Computed values

[PBE+D3(BJ)] InTe [R3m], 2D slab, 2-layer: electron affinity = 4.08 eV
[r2SCAN+SOC] (10-10) 1T-PtTe2 surface, film thickness 3.5 Å: electron affinity = 4.27 eV
[r2SCAN+D3(BJ)] BiTeCl [P6_3mc], 2D slab, 3-layer (remark: doubtful): electron affinity = 6.65 eV
[PBE0@PBE] (110) BaZnF4 surface [Cmc2_1], film thickness 12.1 Å: electron affinity = 0.78 eV
[DFT-PBEsol] (110) ZrSiO4 surface [F-43m], film thickness 11.7 Å: electron affinity = 4.33 eV
[DFT-r2SCAN] (100) ordered In0.6Ga0.4As surface [Imm2], film thickness 4.2 Å: electron affinity = 3.57 eV
[DFT-PBEsol] (11-20) ZrSiC2 surface [R3m], film thickness 8.2 Å: electron affinity = 3.00 eV
[WC] GeSiN2O [P21], (001) surface, 9.6 Å film: electron affinity = 3.69 eV
[HSEsol] Sb2SeTe2 [R3m], 2D slab, 3-layer (remark: doubtful): electron affinity = 4.16 eV
[DFT-PBEsol] (110) Cs2Ga2Br3Cl3 surface [Fmm2], film thickness 11.3 Å: electron affinity = 4.69 eV
[optB88-vdW] LuScO2Br2 [P4mm], 2D slab, 1L (remark: doubtful): electron affinity = 4.31 eV
[HSE06@PBE] Na2Te, thin (110)-oriented layer, thickness ~8 Å, Li replacing the outermost Na atoms: electron affinity = 2.71 eV
[vdW-DF-cx] ZrO2, thin (001)-oriented layer, film thickness ~14 Å: electron affinity = 2.71 eV
[DFT-PBE] (11-20) CuPt-ordered Ga0.5Al0.5As surface [R3m], film thickness 12.0 Å: electron affinity = 4.06 eV
[DFT-PBEsol] (100) rutile TiO2 surface [P4_2/mnm], film thickness 11.5 Å: electron affinity = 5.59 eV; vs lab value: TiO2 (rutile, P42/mnm): electron affinity = 4 eV (single crystal, vacuum-reduced n-type, derived using Au work function 4.9 eV, Au Schottky barrier height)
[TPSS] (100) ordered Sn0.5Si0.5O2 surface [Pmn2_1], film thickness 8.9 Å: electron affinity = 5.68 eV